Computed values

Sc2ZnIn2 (Amm2); r²SCAN; N_3d(EF) of Sc in states/(eV·Sc atom): 0.87; N_3d(EF) of Zn in states/(eV·Zn atom): 0.011; N_5s(EF) of In in states/(eV·In atom): 0.019; N_5p(EF) of In in states/(eV·In atom): 0.23
Sr2Pd6Sb3 (strontium palladium antimonide) (P-62m, hexagonal); r²SCAN; N_4d(EF) of Sr in states/(eV·Sr atom): 0.17; N_4d(EF) of Pd in states/(eV·Pd atom): 0.16; N_5s(EF) of Sb in states/(eV·Sb atom): 0.025; N_5p(EF) of Sb in states/(eV·Sb atom): 0.24